| Compound | Functional | Remark | Result |
|---|---|---|---|
| GdScO3(100) covered by AlP(110) | r2SCAN+rVV10 with HSE06 band edges | 4f levels left out | valence band offset of AlP with respect to GdScO3 2.21 eV; conduction band offset of AlP with respect to GdScO3 -1.81 eV |
| In(110)/cubic GaN(110) interface | r2SCAN+rVV10 with HSE06 band edges | this method failed a lab check: a barrier's change between two metals on one substrate | n-type Schottky barrier height 0.888 eV; p-type Schottky barrier height 2.12 eV |